Computed values

[DFT-PBE] Ni₃Sn (0001) (space group P6₃/mmc), 8.4-Å-thick slab (remark: doubtful: it includes the strain energy of another functional's geometry): surface energy = 1.30 J/m2
[DFT-PBEsol] InGaNAs (space group P3m1), (11-20) surface, 5.6 Å film: mean distance to the nearest neighbour = 2.074 Å, distance between the film's outermost nuclei = 4.572 Å, shortest distance between two atoms = 1.845 Å
[PBE+D3(BJ)] MnS2 (space group P-1), sheet, 2 layers (remark: doubtful): ionization potential = 5.59 eV
[DFT-PBEsol] B₆Mo₂Ta (space group P6/mmm), neutral boron vacancy (V_B) (site 2 of 2), 36-atom supercell: density of states within about 0.4 eV of the Fermi level = 0.413 states/eV per atom
[DFT-r2SCAN] cubic niobium-tin, substitutional zinc on the tin site (Zn_Sn), 12.5% Zn doping: lattice constant a = 5.284 Å, mean distance from the doped site to its 12 nearest neighbours = 2.896 Å, change in volume per atom = -1.054 %
[DFT-PBEsol] C₃Ti₂V (001) (space group Immm), 13.5-Å-thick slab: surface energy = 3.74 J/m2
[RPBE] AlInSb₂ (space group P3m1): calculated smallest direct gap = 0.504 eV
[PBE+D3(BJ)] Mo₄S₃Se₂Te₃ (space group Cm), substitutional iodine on the tellurium site (I_Te) (site 3 of 3), substitution level 1/6: lattice constant a = 26.55 Å, lattice constant b = 3.303 Å, lattice constant c = 5.665 Å, mean distance from the doped site to its 3 nearest neighbours = 2.770 Å, change in volume per atom = -0.297 %
[DFT-PBE] Ru₂ScSi₂Ta (100) (space group Pmn2₁), 4.0-Å-thick slab: density of states within about 0.2 eV of the Fermi level = 0.702 states/eV per atom
[HSE06@PBE] diamond cubic silicon (110) (space group Fd-3m), film thickness: 7.7 Å, termination: H: ionization potential = 5.14 eV
[SevenNet-0 (machine-learned potential)] zinc silicate (Zn₂SiO₄) (space group I-42d), substitutional antimony on the zinc site (Sb_Zn), substitution level 1/8: substitution energy = 2.56 eV
[DFT-PBEsol] Al₄CuPt (space group I422): volume = 15.3 Å³/atom
[rev-vdW-DF2] AlInN₃Sc (11-20) (space group P3m1), 9.4-Å-thick slab: electron affinity = 4.05 eV
[TPSS] BaCu₂O₂ (space group I4₁/amd): hole mass (harmonic mean over directions) = 0.919 m_e
[GFN1-xTB (tight binding)] C₄GeSi₃ (space group P-43m): volume = 11.5 Å³/atom
[DFT-PBEsol] nickel trialuminide (NiAl₃) (space group R-3m), (11-20) facet, 8.4-Å-thick slab: surface energy = 1.42 J/m2